Simulation summary

Within DFT-r2SCAN, Ga2Si in No. 53 is found to have a density of 4.69 g/cm³, an energy above competing phases of 52 meV/atom, a cohesive energy of 3.40 eV/atom and a states at Fermi level of 0.21 per eV per atom.
Si(SeO3)2 in No. 186 was studied in DFT-r2SCAN, where its density equals 3.88 g/cm³, its energy above competing phases equals 208 meV/atom and its cohesive energy equals 4.24 eV/atom.
GeSb2Se7 in No. 1 was studied in r²SCAN+rVV10, where its density equals 4.98 g/cm³, its energy above competing phases equals 31 meV/atom and its cohesive energy equals 3.06 eV/atom.
Within DFT-r2SCAN, Ti4SiAs3 in No. 187 is found to have a density of 5.36 g/cm³, an energy above competing phases of 94 meV/atom, a cohesive energy of 4.90 eV/atom and a states at Fermi level of 0.56 per eV per atom.
SmMnGaAlGe in No. 129 was studied in DFT-r2SCAN, where its density equals 6.58 g/cm³, its energy above competing phases equals 50 meV/atom and its states at Fermi level equals 0.28 per eV per atom.
Within r²SCAN+U, Ni3VO5 in Cm is found to have a density of 5.67 g/cm³ and an energy above competing phases of 61 meV/atom.
Bi4Se5 in No. 164 was studied in r²SCAN+rVV10, where its density equals 7.69 g/cm³, its energy above competing phases equals 4 meV/atom, its cohesive energy equals 3.04 eV/atom and its states at Fermi level equals 0.03 per eV per atom.
Within r²SCAN+rVV10, Zn2TeSe in No. 122 is found to have a density of 5.57 g/cm³ and a cohesive energy of 2.81 eV/atom.
Within DFT-r2SCAN, Sr3BiO5 in No. 9 is found to have a density of 5.95 g/cm³, an energy above competing phases of 28 meV/atom and a cohesive energy of 4.85 eV/atom.
NiAlGe2 in No. 156 was studied in DFT-r2SCAN, where its density equals 5.51 g/cm³, its energy above competing phases equals 19 meV/atom, its cohesive energy equals 4.32 eV/atom and its states at Fermi level equals 0.21 per eV per atom.
Within DFT-r2SCAN, CsNiO2 in No. 64 is found to have a density of 4.94 g/cm³, an energy above competing phases of 70 meV/atom and a cohesive energy of 4.01 eV/atom.
delta-molybdenum mononitride in No. 186 was studied in DFT-r2SCAN, where its density equals 9.09 g/cm³, its cohesive energy equals 5.72 eV/atom and its states at Fermi level equals 0.34 per eV per atom. In the lab, MoN (hexagonal) shows a density of 9.2 g/cm³ (298 K).
Within r²SCAN+U, Co3Fe8O14(OH)2 in No. 8 is found to have a density of 4.82 g/cm³ and an energy above competing phases of 48 meV/atom.
Within r²SCAN+U, Cu3O2 in No. 141 is found to have a density of 6.34 g/cm³ and an energy above competing phases of 94 meV/atom.
CaCo3Cu5 in No. 156 was studied in DFT-r2SCAN, where its density equals 7.41 g/cm³, its energy above competing phases equals 40 meV/atom, its cohesive energy equals 4.01 eV/atom and its states at Fermi level equals 0.49 per eV per atom.
InTi2RuO5 in No. 2 was studied in r²SCAN+U, where its density equals 5.98 g/cm³, its energy above competing phases equals 115 meV/atom and its states at Fermi level equals 0.16 per eV per atom.